First-principles data

* CaN2Cl2 (space group C2/m), +0.8% biaxial strain in the (001) plane: G0W0+BSE photon energy of the first optically allowed exciton resonance 7.978 eV, refractive index at 589 nm including excitonic effects 1.548
* M'-type YTaO4, (100) biaxial strain, ε = +2%: HSE06+BSE (remark: doubtful: the result may have an error that comes from the set-up or the analysis) photon energy of the first optically allowed exciton resonance 5.151 eV
* rhombohedral Ca1 In2 O6 Ti1 (space group R3, no. 146), at 6 GPa: HSE06+BSE photon energy of the first optically allowed exciton resonance 4.078 eV, refractive index at 589 nm including excitonic effects 2.248
* rhombohedral Ba1 C1 N2 (space group R-3m, no. 166): G0W0+BSE photon energy of the first optically allowed exciton resonance 4.949 eV, refractive index at 589 nm including excitonic effects 1.877
* HfO2 (space group Pmn21): G0W0+BSE photon energy of the first optically allowed exciton resonance 5.527 eV, refractive index at 589 nm including excitonic effects 2.208; vs observed: HfO2 (phase not stated): refractive index = 2.08 (at 600 nm, 298 K)
* cubic Al1 Nb1 O4 (space group F-43m, no. 216), at 8 GPa: HSE06+BSE photon energy of the first optically allowed exciton resonance 4.244 eV, refractive index at 589 nm including excitonic effects 1.628
* CaBr2 (space group R-3m): HSE06+BSE photon energy of the first optically allowed exciton resonance 5.336 eV, refractive index at 589 nm including excitonic effects 1.935